Q: What does r2SCAN+rVV10 give for Cl<sub>3</sub>Co (R-3)?
A: The elastic stiffness constant C<sub>33</sub> is 33.28 GPa, the elastic stiffness constant C<sub>44</sub> is 6.86 GPa and the Voigt-Reuss-Hill Poisson ratio ν<sub>VRH</sub> is 0.256.